When Sc5P4Se (space group Immm, no. 71) is calculated with SCAN, the calculated bandgap is 0.0 eV.
When MnNiZn2 (space group I4/mmm) (at 3 GPa) is calculated with HISS (remark: doubtful: it relaxed to a cell whose proportions differ from the given one's by over 8%), the density of states within about 0.2 eV of the Fermi energy is 0.209 states/eV per atom, the spin polarization around the Fermi energy is 8.28 % and the maximum local spin moment is 4.372 μB.